TaNbCS(010) surface (Imm2), 9.5 Å thick layer | PBEsol | work function φ 4.63 eV
HfTa2Ge2Si4, (001) film, about 13 Å thick (on the ordered crystal's own axes), with Ti for the outermost Si | LDA | work function φ 4.44 eV
VW2Si6(110) surface (Immm), 8.8 Å thick layer | PBE | work function φ 5.06 eV
NbSe2, bismuth substitutional on niobium (BiNb) in a sheet, Bi doping level: 25% | WC | work function φ 5.50 eV
GeSe2 (P-3m1), 2D sheet, layer count 4 | PBE | work function φ 5.55 eV
Cu3Bi2 (P-3m1), 2D sheet, thickness 1 layer | PBE+D3 | work function φ 4.26 eV
body-centered cubic K(110) surface, 11.1 Å thick layer | r2SCAN (remark: doubtful: the k-mesh, or the interpolation on it, may be too coarse) | work function φ 2.47 eV [experimental value: work function 2.39 eV (single crystal, (110) face)]
TiSi2, thin (001)-oriented layer, t ≈ 11 Å, outermost Ti atoms replaced with Zr | r2SCAN | work function φ 3.23 eV